When Ce2Mo3O12 in #113 is calculated with r2SCAN meta-GGA, the ρ is 4.00 g cm⁻³, the energy relative to competing phases is 13 meV per atom and the energy of cohesion is 6.16 eV atom⁻¹. In the lab, Ce2Mo3O12 (tetragonal, I41/a) shows a density of 4.83 g/cm³ (298 K).
When CuSi2N3 in #9 is calculated with r2SCAN meta-GGA, the atomic volume is 10 Å3/atom.